Calculated properties

| Crystal | Space group | Theory | Relative energy vs. the Amm2 ordering with 100% heteroatomic pairs [meV per atom] |
|---|---|---|---|
| TaBiPbSrO6 | Cm | SevenNet-0 (machine-learned potential) | -31.42 |